Calculated properties

Formula; Space group; System; Theory; Remark; Result
4H-SiC; P63mc; rhodium-for-silicon substitution, 4H polytype, charge -2, spin 3/2, on the hexagonal site of Si, about C3v symmetry, nucleus: Si with 4 C at 1.82 to 1.91 Å, 3.09 Å from the atom with the most spin, mean of 3 alike; HSE06; -; "net unpaired spin inside the atomic Voronoi polyhedron 0.023 electrons; s-orbital spin population in the atom's PAW sphere 0.002 electrons; spin-up minus spin-down p occupation in the atom's PAW sphere 0.003 electrons; atomic d spin population ρd (PAW sphere) 0.006 electrons"
monoclinic HfO2; P21/c; tin–strontium defect pair (Sn(Hf)–Sr(Hf)), charge -1, spin 1/2, about C1 symmetry, nucleus: Hf with 7 O at 2.03 to 2.29 Å, 2.14 Å from the atom with the most spin; PBEsol on HSE06 geometries; this charge is never the stable one; net unpaired spin inside the atomic Voronoi polyhedron 0.002 electrons